## orthorhombic ordered Ga0.4Al0.6P0.8As0.2 in Imm2, neutral Al-site vacancy (site 1 of 3), pure-element reservoirs, 30-atom supercell
PET-OMat-S (machine-learned potential) results
formation energy: 4.31 eV

## TaNbNi in Fmmm, neutral Ni vacancy, 36-atom cell
DFT-r2SCAN results
density of electronic states g(E) within roughly 0.4 eV on either side of the Fermi level: 0.935 states/eV per atom